compound  space group  case  functional  remark  formation enthalpy [eV per atom]
CrSb  P63/mmc  started as wurtzite  r²SCAN  doubtful: it includes the strain energy of another functional's geometry  0.17
Bi2TiAlO6  Amm2  -  r²SCAN+rVV10  doubtful: it includes the strain energy of another functional's geometry  -2.32
Pb4C3Ge  #156  -  r²SCAN  doubtful: it includes the strain energy of another functional's geometry  1.19
Ru3Co2Cu  #6  -  GGA-PBE  -  0.22
ordered In0.125Ga0.625Al0.25N  #119  -  PET-OMat-S (machine-learned potential)  -  -0.64
BaSr2Hf3O9  P-3m1  -  MACE-MPA-0+D3(BJ) (machine-learned potential)  -  -3.62
ordered Mg0.4Zn0.6O  #44  -  SevenNet-0 (machine-learned potential)  -  -1.94
BaVGe3O9  #188  -  PBE+U  -  -2.42
Ta2CAl  #166  -  GGA-PBE  doubtful: it includes the strain energy of another functional's geometry  -0.44
Pb4HgS4Se  #8  -  GGA-PBE  -  -0.55
PbSnAs2  #160  -  LDA  -  0.12
FeCoB2  #26  -  SevenNet-l3i5 (machine-learned potential)  -  -0.41